Simulation summary

formula	system	method	remark	initial-state Zn 1s binding-energy shift (relative to its element's mean in the defect-free film) [eV]	initial-state Zn 1s binding-energy shift (relative to the same atom without the defect) [eV]
a-Ga-Zn-O (cation ratio Ga:Zn = 1:1)	Zn atom (bonded to 4 O; 2.76 Å from the defect) at an O vacancy holding one H (charge -1; as H on metal; the missing O was bonded to 2 Ga and 2 Zn; nearest metals Ga at 1.7 Å, Zn at 2.1 Å, Ga at 2.3 Å, Zn at 2.4 Å and Zn at 2.8 Å)	r2SCAN	not checked against measurements; a learned potential made the glass; it may ionize in a larger cell; metals trap two of the electrons; without the cell's charged background, about 0.2 eV higher per unit of positive charge; with the core hole its sign may differ	0.02	0.05